Calculations on CO/a-SiO2 with 4.1 surface OH groups per nm² (coverage 0.69 per nm², intact) with RPA@PBEsol//r²SCAN+rVV10 (remark: the same calculation in CCSD(T)-corrected RPA+rSE missed its lab check; one small patch, and a learned potential made the glass; the surface is metastable, as it has a lower form) yield an adsorption energy, defined as E(adsorbate/surface) − E(surface) − E(free adsorbate) of -0.22 eV. Calculations on a Zn atom (bonded to 4 O; 3.69 Å from the defect) at an O vacancy holding one H (charge -1; as H on metal; the missing O was bonded to 1 In, 1 Ga and 2 Zn; nearest metals In at 1.8 Å, Zn at 2.0 Å, Zn at 2.3 Å, Ga at 2.7 Å and Ga at 3.5 Å) in amorphous In-Ga-Zn oxide (In:Ga:Zn = 2:1:1) with r²SCAN (remark: such values missed their lab check; a learned potential made the glass; it may ionize in a larger cell; metals trap two of the electrons, and in HSE06 such forms are almost never as stable as charge +1) yield a C_Q(⁶⁷Zn) of 17.4 MHz and an EFG asymmetry parameter η of 0.77.